First-principles data

Within r²SCAN+rVV10, the etch step (*O)2Si(OH)2 + H2O(g) → (*O)Si(OH)3 + *OH (H2O breaking the Si-O back bond; once the site has reacted with 1 H2O) on amorphous SiO₂ surface with 1.4 free OH/nm² (at the silicon atom originally bound to oxygen at 1.61, 1.62, 1.63 and 1.63 Å, with the 1.63 Å bond being cleaved, 1.45 nm² slab model) (remark: not checked against measurements; one patch of a glass that a learned potential made; one site of one small amorphous model; the surface is metastable, as it has a lower form) is found to have an adsorption energy before reaction (negative if bound) of -0.68 eV, a reaction energy (from the separated reactants to the product) of -0.26 eV and a reaction energy (from the separated reactants to the product, at the best site found) of -0.42 eV.